Simulation summary

Q: What does hybrid DFT (HSE06) give for monoclinic CaC₂-II?
A: The average distance from the Ca site to its 10 nearest neighbors is 2.792 angstrom.